Simulation summary

formula & symmetry & functional & calculated band gap by G0W0 [eV] \\
\hline
TlInO2Br2 & P2/c, monoclinic & G0W0@r²SCAN & 2.63 \\